Calculated properties

BaPd2InGe (100) (P4/nmm), 9.0-Å-thick slab / DFT-LDA / work function φ 3.21 eV